DFT results

- a-InGaZnO4 (low density, 4.75 g/cc), O atom (bonded to 2 Ga and 1 Zn; 2.70 Å from the defect) at interstitial H (charge -1; as H on metal; nearest metals Ga at 1.6 Å, Ga at 2.0 Å, Ga at 2.8 Å, Zn at 3.3 Å and In at 3.4 Å): DFT (r2SCAN) (remark: not checked against measurements; a learned potential made the glass; usually not the lowest form at this charge; without the cell's charged background, about 0.2 eV higher per unit of positive charge; with the core hole its sign may differ) initial-state O 1s core-level binding energy shift relative to the O average in the defect-free film -0.27 eV, defect-induced initial-state shift in the O 1s binding energy of the same atom -0.20 eV